B on Al's site next to Si on Al's site in wurtzite AlN (space group P63mc) (charge -1, C1 symmetry, local vibrational mode: the 3rd highest of 4, mostly of atoms other than the defect's Si and B, in a phonon gap) was studied in HSE06 at r2SCAN's lattice (remark: its lab check passed, but had no case like this), where its wave number within the harmonic approximation equals 596 1/cm.
an antiparallel bilayer of GaSe-type AlSe on ZrS2 sliding from AbC AccA to AbC BaaB stacking (anion positions in capital letters, lowest plane first, strained to remove the lattice mismatch) was studied in rev-vdW-DF2 (remark: not checked against measurements), where its lattice constant equals 3.707 Å, its change in the potential step ΔV = V(vacuum above) − V(vacuum below) equals -64.6 mV and its switchable P_2D (half the absolute change in vertical dipole per area) equals 0.286 pC/m.
Within r2SCAN on HSE06 geometries, the vacancy-strontium pair (V_O–Sr_Hf) in baddeleyite-type hafnium oxide (charge +1, spin 1/2, on the O site with 3 Hf at a mean 2.08 Å, about C1 symmetry, nucleus: Sr with 7 O at 2.29 to 3.08 Å, part of the defect, 2.34 Å from the atom with the most spin) (remark: this charge is never the stable one; the sign means little, as η is near 1) is found to have a ⁸⁷Sr quadrupole coupling e²Qq/h of 127 MHz.
Within HSE06, the gallium-indium pair (Ga_i–In_Ga) in hexagonal gallium nitride (lowest-energy structure taken separately for each charge) (remark: not checked against measurements) is found to have a (3+/+) charge transition level above the VBM of 2.06 eV, a pressure coefficient of ε(+3/+1) − E_V of 14 meV/GPa and a pressure derivative of the (+3/+1) level depth below the conduction-band minimum of 24 meV/GPa.
Within harmonic transition-state theory on optB88-vdW//rev-vdW-DF2, the reaction Si3H8* → SiH3SiHSiH3* + H* on Ni-terminated δ-Ni2Si(100) (axes b < a < c) precovered with 5.7 Cl per nm² (1.05 nm² cell) (remark: the same calculation in rev-vdW-DF2 missed its lab check on clean surfaces' barriers; an adsorbed state may be short-lived; it may split as it lands) is found to have a log10 of the forward rate coefficient in s⁻¹ at 200 °C of 8.7, a log10 of the forward rate coefficient in s⁻¹ at 300 °C of 9.3 and a log10 of the forward rate coefficient in s⁻¹ at 400 °C of 9.8.
Within r2SCAN on r2SCAN+rVV10 geometries, a C atom (in C2H6Al; bonded to 3 H and Al; one of 2 alike) of the adsorbed product of the step O-H* + AlMe3 → O-AlMe2* + CH4 on hydroxylated hexagonal La2O3(0001) surface at a coverage of 10.0 OH nm⁻² (adsorbed at an areal density of 0.83/nm²) (remark: one of several forms of this termination; the surface is metastable, as it has a lower form; the product may have lower forms) is found to have a Bader effective charge of carbon in the ground state of -0.63 e and a CLS_max − CLS_min for C 1s over like atoms (initial state) of 0.06 eV.
A C atom (in C6H18N3Ti; bonded to 3 H and N; one of 6 alike) of the adsorbed product of the step Ti(NMe2)4 → Ti(NMe2)3* + NMe2* on bare Cu(100) (coverage 0.99 per nm²) was studied in RPBE ΔSCF on r2SCAN+rVV10 geometries (remark: not checked against measurements; the product may have lower forms; the hole is probably overscreened in this small cell; a charge-transfer final state, so the main line may lie higher), where its core-level C 1s binding-energy shift (relative to C bonded to 3 H and N in gaseous Ti(NMe2)4, a mean over 8 such atoms, after adding the adsorbate-free surface's work function) equals -0.15 eV.
Within ωB97M-V/C-PCM//B3LYP-D4, the aqueous oxidation of the Si-C bond of Si(OH)2F-CH3 (a cluster model of a low-k organosilicate) by H2O2 with F⁻ (3 further explicit waters, etchant at 1 mol/L, its parts already together, multistep oxidation) (remark: this method missed its lab check; the change with temperature is unreliable; probably too high, as this functional overestimates saddles with a long O-O bond) is found to have a per-bond log10 TST rate (rate in s⁻¹) for 1 M preassociated etchant at T = 80 °C of -9.5.
BP (F-43m) with a substitutional germanium concentration of 1.3×10²¹ cm⁻³ (3.12% of the phosphorus sublattice) (neutral dopants arranged periodically, fixed undoped r2SCAN cell, without spin-orbit interaction) was studied in LAK on r2SCAN geometries (remark: the same calculation in HSE06 missed its lab check), where its optical effective mass of the undoped host at the same hole concentration in the rigid-band approximation equals 0.419 m0 and its ħω_p (unscreened, undoped host in the RBA, equal hole density) equals 2.10 eV.
An H atom (neighbours Zn at 1.75 Å (which has 2 O), Ga at 1.82 Å (4 O), Zn at 2.19 Å (4 O); nearest O at 2.32 and 2.37 Å) at an O vacancy with one H 2.3 Å away (charge -1; as H on metal; the missing O was bonded to 2 Ga and 1 Zn; the metals nearest to the vacant site are Zn at 1.2 Å, Ga at 1.7 Å, Ga at 2.5 Å, Ga at 3.0 Å and Ga at 3.1 Å) in amorphous Ga-Zn oxide (Ga:Zn = 2:1) was studied in r²SCAN (remark: such values missed their lab check, which had only other elements; a learned potential made the glass; metals trap two of the electrons), where its ²H NMR quadrupolar coupling parameter C_Q equals 0.036 MHz and its quadrupolar asymmetry parameter η_Q equals 0.62.
Calcium at the tungsten position (Ca_W) in trigonal ditungsten carbide (space group P-31m) was studied in PBEsol on r2SCAN geometries (remark: not checked against measurements), where its dissolution energy of Ca with elemental bulk Ca and W as reference states equals 1.20 eV.
Within harmonic transition-state theory on rev-vdW-DF2, the reaction Nb(CH3)3Cl2* → Nb(CH3)3Cl* + Cl* on Si-terminated NbSi2(10-12) precovered with 13.7 Si per nm² (1.53 nm² cell) (remark: this method missed its lab check on clean surfaces' barriers; an adsorbed state may be short-lived; a ligand has nearly left the adsorbed molecule; the layer has a lower arrangement that the search missed; the barrier may be too high, as the path starts above the reactants' lowest state; may be too fast, as any rise to the separated fragments isn't counted) is found to have a log10 of the forward rate coefficient in s⁻¹ at 200 °C of 3.4, a log10 of the forward rate coefficient in s⁻¹ at 300 °C of 4.9 and a log10 of the forward rate coefficient in s⁻¹ at 400 °C of 5.9.
the aqueous cleavage of the Ge-Si bond of GeH3-SiH3 (a cluster model of SiGe) by water (helped by H3PO4) (3 further explicit waters, etchant at 1 mol/L, direct path with no adduct) was studied in ωB97M-V/SMD//B3LYP-D4 (remark: this method missed its lab check), where its Gibbs free energy of the reactant complex relative to the separated reactants at 25 °C equals 27.9 kJ mol⁻¹, its relative Gibbs energy of the TS at 25 °C (Ge-O formation, Ge-Si cleavage and 2 H transfers, separated reactants = 0) equals 194.0 kJ mol⁻¹ and its G(product complex) − G(separated reactants) at 25 °C equals 24.9 kJ mol⁻¹.
An N atom (in C6H14N; bonded to 2 C, and to Ge of the surface) of the adsorbed product of the step Ge-H* + SiH3(NiPr2) → Ge-NiPr2* + SiH4 on H-covered Ge(100)-p(2×1) with all dimers doubly occupied (one H per dimer Ge) (adsorbed at an areal density of 0.78/nm²) was studied in r2SCAN+rVV10 (remark: the product may have lower forms), where its N-C bond length (min) equals 1.46 Å, its longest N–C bond equals 1.47 Å, its bond length between adsorbate N and surface Ge equals 1.83 Å and its vertical distance above the highest heavy atom of the adsorbate-free surface equals 1.8 Å.
an adsorbed atomic H layer on the Pd(111) face (10.1 H atoms per nm²) was studied in RPBE on rescaled rev-vdW-DF2 geometries (remark: the same calculation in rev-vdW-DF2 missed its lab check on pure metals), where its average adsorption energy per H atom with respect to ½ H2(g), negative for exothermic adsorption equals -0.39 eV.
The reaction In(OiPr)* + iPrOH(g) → In(OiPr)2* + H* (on O) at a top In atom (originally bonded to 5 O) on bare bixbyite In2O3(111) (1.78 nm² cell) was studied in HSE06-D3(BJ)//r2SCAN+rVV10 (remark: not checked against measurements; a state may be metastable), where its ligand uptake energy (negative = exothermic) equals -0.88 eV.